{"compound": "bare noncrystalline HfO2", "system": "reaction [C6H5N]H* + Hf(NMe2)4 → [C6H5N]Hf(NMe2)3* + HNMe2 (Hf(NMe2)4 = tetrakis(dimethylamido)hafnium) at a full inhibitor layer of aniline (bound by aniline → C6H6N* + H*; 1.7 per nm²), 1.19 nm² of surface per supercell", "method": "r²SCAN+rVV10", "remark": "one patch of a glass that a learned potential made", "smaller reactive H-N separation at the transition state [Å]": 1.28, "longer of the two H-N distances involved in the reaction at the transition state [Å]": 1.37, "smaller reactive Hf-N separation at the transition state [Å]": 2.28, "longer of the two Hf-N distances involved in the reaction at the transition state [Å]": 2.38}